interstitial H near the interface of SiO₂ on Si₀.₇₅Ge₀.₂₅(110) strained to Si, 4.3 Å from interface 1 in a-SiO₂, bonded to 1 Si for q = +1 and to 1 Si for q = -1 / HSE06 hybrid DFT (remark: one site in one model; this method missed its lab check) / isotropic hyperfine coupling constant A_iso of the 1H nucleus with the most spin density, charge state 0 1454.3 MHz
O on N's site with added H near the interface of Al2O3 on Al0.25Ga0.75N(0001), 3.6 Å into the Al0.25Ga0.75N from interface 1, the Ga face, (0001), of Al0.25Ga0.75N against Al2O3 / HSE06 hybrid DFT (remark: one site in one model; the passivant doesn't stay bonded at the defect; this method missed its lab check) / isotropic hyperfine coupling constant A_iso of the 1H nucleus with the most spin density, charge state +1 1128.0 MHz